First-principles data

Compound  Space group  Theory  Remark  Formation energy from the elements [eV atom⁻¹]  experiment
LuGa3C3  Cc  SevenNet-l3i5 (machine-learned potential)  -  0.21  -
Tl2Pd3Se4 (thallium palladium selenide)  Fmmm  MACE-MPA-0 (machine-learned potential)  doubtful: it relaxed to a cell whose proportions differ from the given one's by over 8%  -0.38  -
Na3LiAl4C4 (sodium lithium aluminum carbide)  P-6m2  HSE06 hybrid DFT  -  0.19  -
barium fluosilicate  Fm-3m  HSE06 hybrid DFT  -  -3.68  BaSiF6 (R-3m): formation enthalpy = -677.42 kcal/mol
GaIn3PSb3  Pm  HSE06 hybrid DFT  doubtful: it includes the strain energy of another functional's geometry  -0.23  -
Ag2LaYS4 (silver lanthanum yttrium sulfide)  I-4m2  revTPSS  doubtful: it includes the strain energy of another functional's geometry  -1.30  -
titanium(IV) selenide  Pnma  DFT-LDA  doubtful: it includes the strain energy of another functional's geometry  -1.06  -
Ti5WZn2  I4/mmm  HSE06 hybrid DFT  -  -0.06  -
Zr2SnP (zirconium tin phosphide)  P63/mmc  r2SCAN meta-GGA  -  -1.07  -
V5Ta intermetallic  P-62m  r2SCAN+rVV10  -  0.31  -
Pb4CdS3Se2  I4/mmm  DFT (PBEsol)  -  -0.52  -
SrAgO2  Cmmm  vdW-DF-cx  doubtful: it includes the strain energy of another functional's geometry  -1.68  -
K2SrTa2O7 (potassium strontium tantalum oxide)  I4/mmm  HSE06 hybrid DFT  -  -2.83  -
C6H8N2O4S  P21/m  r2SCAN+D3(BJ)  -  -0.52  -
CuPo  F-43m  DFT (PBEsol)  -  0.24  -
HfPdCuIn  F-43m  RPA@r2SCAN  -  -0.48  -